Within GGA-PBE, hexagonal MoP (under biaxial strain of +1.2% in the (0001) plane) is found to have a unit-cell edge length a of 3.278 Å, a c-axis length of 3.170 Å, a crystal density of 7.142 g/cm3, a mean nearest-neighbor separation of 2.469 Å, a smallest first-neighbour distance of phosphorus of 2.469 Å and a maximum first-shell P–neighbour separation r<sub>max</sub> of 2.469 Å. As measured, unstrained MoP (hP2, P-6m2) has a = 3.23 Å. As measured, unstrained MoP (hexagonal, P-6m2) has a density of 7.34 g/cm³ (298 K).
ordered Si<sub>2.5</sub>Ge<sub>1.5</sub>C in I-4m2, No. 119 was studied in GGA-PBEsol, where its unit-cell edge length a equals 3.579 Å, its c-axis length equals 25.14 Å, its crystal density equals 3.944 g/cm3 and its mean nearest-neighbor separation equals 2.162 Å.
Within GGA-PBEsol, Cd2Zn3O5 in I-4m2 is found to have a unit-cell edge length a of 3.342 Å, a c-axis length of 24.10 Å, a crystal density of 6.181 g/cm3 and a mean nearest-neighbor separation of 2.043 Å.
ordered W<sub>0.5</sub>Mo<sub>0.5</sub>O<sub>3</sub> in Cmm2, No. 35 (optimized from Cmm2 structure 1) was studied in r²SCAN, where its unit-cell edge length a equals 10.72 Å, its cell length b equals 10.74 Å, its c-axis length equals 3.912 Å, its crystal density equals 5.540 g/cm3, its mean nearest-neighbor separation equals 1.774 Å and its shortest interatomic distance involving W equals 1.782 Å.
Fe<sub>2</sub>Co<sub>2</sub>Al<sub>2</sub>O<sub>9</sub> in Pbam, No. 55 was studied in PBE+U, where its unit-cell edge length a equals 7.696 Å, its cell length b equals 7.781 Å and its c-axis length equals 5.968 Å.
Within PBE+U, BaZn<sub>2</sub>V<sub>2</sub>O<sub>8</sub> in P-3m1, No. 164 is found to have a unit-cell edge length a of 5.740 Å and a c-axis length of 8.275 Å.
TmGdMnB<sub>2</sub> in Pnma, No. 62 was studied in PBE+U, where its unit-cell edge length a equals 6.473 Å, its cell length b equals 5.173 Å and its c-axis length equals 10.34 Å.
Within GGA-PBEsol, CKPTi2 in P4mm, No. 99 is found to have a unit-cell edge length a of 4.030 Å, a c-axis length of 6.620 Å, a crystal density of 2.747 g/cm3 and a mean nearest-neighbor separation of 2.310 Å.
Within r²SCAN, Pb<sub>2</sub>SbBr in P3m1, No. 156 (under biaxial strain of +0.75% in the (0001) plane) is found to have a unit-cell edge length a of 4.573 Å, a c-axis length of 8.599 Å, a crystal density of 6.570 g/cm3, a mean nearest-neighbor separation of 3.107 Å, a smallest first-neighbour distance of bromine of 3.145 Å and a maximum first-shell Br–neighbour separation r<sub>max</sub> of 3.486 Å.
Within GGA-PBE, c-ZrO<sub>2</sub> (under 3 GPa) is found to have a unit-cell edge length a of 5.081 Å, a crystal density of 6.239 g/cm3, a mean nearest-neighbor separation of 2.200 Å, a smallest first-neighbour distance of zirconium of 2.200 Å, a maximum first-shell Zr–neighbour separation r<sub>max</sub> of 2.200 Å and a volumetric change of -1.220 %. When ZrO2 (cubic fluorite, Fm-3m) at ambient pressure is measured, the density is 6.09 g/cm³. When ZrO2 (cubic, Fm-3m) at ambient pressure is measured, a = 5.065 Å.
hcp Tm in P63/mmc (+3% biaxial strain in the (0001) plane) was studied in DFT-LDA, where its unit-cell edge length a equals 3.511 Å, its c-axis length equals 5.558 Å, its crystal density equals 9.455 g/cm3, its mean nearest-neighbor separation equals 3.440 Å, its smallest first-neighbour distance of thulium equals 3.440 Å and its maximum first-shell Tm–neighbour separation r<sub>max</sub> equals 3.511 Å. Experimentally, unstrained Tm (P63/mmc) has a density of 9.314 g/cm³ (given as specific gravity). Experimentally, unstrained Tm (hcp, P63/mmc) has a = 3.53, c = 5.58 Å.
Cd<sub>4</sub>Ca<sub>4</sub>As<sub>3</sub>PCl<sub>4</sub> in P-6m2, No. 187 (under biaxial strain of +1% in the (0001) plane) was studied in GGA-PBE, where its unit-cell edge length a equals 9.472 Å, its c-axis length equals 6.045 Å, its crystal density equals 3.561 g/cm3, its mean nearest-neighbor separation equals 2.716 Å, its smallest first-neighbour distance of phosphorus equals 2.665 Å and its maximum first-shell P–neighbour separation r<sub>max</sub> equals 2.665 Å.